First-principles data

An isolated sheet of ordered FeSe0.25S0.75 was studied in DFT-LDA (remark: doubtful), where its work function Φ equals 4.79 eV.
Within DFT (PBE), an isolated sheet of Y4C4IBr3 (remark: doubtful) is found to have a work function Φ of 4.43 eV.
A (0 1 0)-oriented surface of orthorhombic Ba3Al2Si2 [No. 71] (12.5 Å thick film) was studied in r2SCAN meta-GGA, where its work function Φ equals 3.15 eV.
Within SCAN, a (1 1 0)-oriented surface of rock-salt SnSe [No. 225] (10.5 Å thick film) (remark: doubtful) is found to have a work function Φ of 4.21 eV. In experiments on SnSe (Pnma), the work function is 3.9 eV.
An isolated sheet of hexagonal PbCdTe2 [No. 186] (1L) was studied in DFT-LDA (remark: doubtful), where its work function Φ equals 3.27 eV.
A sheet of 1T-TiSe2 [P-3m1] (1 layer) was studied in PBE+D3(BJ), where its work function Φ equals 5.30 eV.
Within DFT (PBEsol), a (001) slab of Zr2N2O (about 8 Å thick, orientation given in the ordered crystal's axes, with sulfur in place of the outermost oxygen) is found to have a work function Φ of 4.71 eV.
A (001) slab of In2Sn (thickness ≈ 7 Å, indexed as {110} in the underlying tetragonal cell, Ga substituted for the outermost In) was studied in DFT (PBEsol), where its work function Φ equals 4.38 eV.